First-principles data

MACE-MPA-0 (machine-learned potential) predicts that rhombohedral Ga7P3As4 in R3m has a bulk elastic modulus of 73 GPa. PET-MAD-S 1.6 (machine-learned potential) gives Sr3Hg2P4 in C2/m a bulk elastic modulus of 50 GPa.